Calculated properties

HSE06 on r2SCAN geometries predicts that an O atom (neighbours Zn at 1.85 Å (which has 3 O), Ga at 1.87 Å (4 O), Ga at 1.91 Å (4 O); 1.99 Å from the defect) at an O vacancy (charge +2; the missing O was bonded to 1 Ga and 2 Zn; nearest metals Zn at 1.8 Å, Ga at 1.9 Å, Zn at 2.2 Å, Ga at 3.1 Å and Zn at 3.4 Å) in amorphous oxide of Ga and Zn in the atomic ratio 1:2 (remark: such values missed their lab check; a learned potential made the glass; includes a lasting rearrangement of the glass) has an oxygen-17 quadrupolar coupling C_Q of 6.06 MHz and an asymmetry parameter η of the electric field gradient tensor of 0.17. HSE06 on r2SCAN geometries predicts that an O atom (bonded to 4 In; 3.58 Å from the defect) at an O vacancy (charge 0; the missing O was bonded to 3 In; nearest metals In at 1.7 Å, In at 1.8 Å, In at 2.1 Å, In at 3.5 Å and In at 3.8 Å) in amorphous oxide of In and Zn in the atomic ratio 5:1 (remark: such values missed their lab check; a learned potential made the glass; it may ionize in a larger cell) has an oxygen-17 quadrupolar coupling C_Q of -2.57 MHz. LAK on r2SCAN geometries predicts that an O atom (bonded to 4 In at 2.17 to 2.31 Å) in amorphous oxide of In and Ga in the atomic ratio 3:1 (melt-quench model no. 6, without defects) (remark: such values missed their lab check; a learned potential made the glass) has an oxygen-17 quadrupolar coupling C_Q of -1.55 MHz. r2SCAN with semicore states gives an O atom (bonded to 2 In and 2 Zn at 2.06 to 2.33 Å) in amorphous indium gallium zinc oxide with an atomic ratio of In:Ga:Zn = 1:1:2 (melt-quench model no. 7, without defects) (remark: such values missed their lab check; a learned potential made the glass) an oxygen-17 quadrupolar coupling C_Q of -2.21 MHz. DFT (r2SCAN) gives an O atom (bonded to 3 In; 3.62 Å from the defect) at an O vacancy (charge +2; the missing O was bonded to 3 In; nearest metals In at 1.9 Å, In at 2.2 Å, In at 2.5 Å, In at 3.0 Å and In at 3.2 Å) in amorphous In-Zn oxide (In:Zn = 2:1) (remark: such values missed their lab check; a learned potential made the glass) an oxygen-17 quadrupolar coupling C_Q of 5.41 MHz and an asymmetry parameter η of the electric field gradient tensor of 0.24. DFT (r2SCAN) gives an O atom (bonded to 1 In and 2 Ga; 3.63 Å from the defect) at an O vacancy holding two H (charge +2; as one H on metal and a hydroxyl; the missing O was bonded to 1 In and 2 Ga; nearest metals Ga at 1.8 Å, In at 2.2 Å, Ga at 2.5 Å, Ga at 3.4 Å and Ga at 3.8 Å) in amorphous indium gallium zinc oxide with an atomic ratio of In:Ga:Zn = 2:3:1 (remark: such values missed their lab check; a learned potential made the glass) an oxygen-17 quadrupolar coupling C_Q of 4.40 MHz and an asymmetry parameter η of the electric field gradient tensor of 0.14. LAK on r2SCAN geometries predicts that an O atom (bonded to 3 In and 1 Zn; 2.63 Å from the defect) at interstitial H (charge -1; as a hydroxyl; nearest metals In at 2.5 Å, In at 2.5 Å, In at 2.7 Å, Zn at 2.8 Å and In at 2.9 Å) in amorphous In-Zn oxide (In:Zn = 1:1) (remark: such values missed their lab check; a learned potential made the glass; it may ionize in a larger cell; metals trap two of the electrons, and in HSE06 such forms are almost never as stable as charge +1) has an oxygen-17 quadrupolar coupling C_Q of 1.99 MHz. r2SCAN with semicore states gives an O atom (bonded to 1 In and 2 Ga at 1.82 to 2.17 Å) in amorphous indium gallium zinc oxide with an atomic ratio of In:Ga:Zn = 1:4:1 (melt-quench model no. 5, without defects) (remark: such values missed their lab check; a learned potential made the glass) an oxygen-17 quadrupolar coupling C_Q of 5.42 MHz.